[Fe(C$_{2}$H$_{7}$O$_{7}$P$_{2}$)(H$_{2}$O)$_{4}$]²⁺ in aqueous solution (octahedral, sextet, ligand bound by 2 phosphoryl O, protonated at alcohol O and phosphoryl O ×3; ligand, in any protonation state: 1-hydroxyethane-1,1-diphosphonate) was studied in ωB97M-V/SMD//B3LYP-D4 with no outer waters, where its lowest Wiberg bond order from Fe to the ligand's phosphoryl O equals 0.30, its highest Wiberg bond order from Fe to the ligand's phosphoryl O equals 0.41, its smallest WBI between Fe and a coordinated water molecule equals 0.22 and its greatest Fe–O$_{w}$ Wiberg index among the water ligands equals 0.25.